Within r²SCAN, HfZr2C3 (P-3m1) is found to have a resistivity at 300 K of 16 μΩ cm.
Within r²SCAN, tetragonal YMg2Pd5 intermetallic (I4/mmm, No. 139) is found to have a resistivity at 300 K of 9 μΩ cm.
tetragonal barium ruthenium phosphide (BaRu2P2) (I4/mmm, No. 139) was studied in r²SCAN, where its resistivity at 300 K equals 21 μΩ cm.
Within PBEsol + SOC, tetragonal tantalum selenide (Ta2Se) (P4/nmm, No. 129) is found to have a resistivity at 300 K of 140 μΩ cm.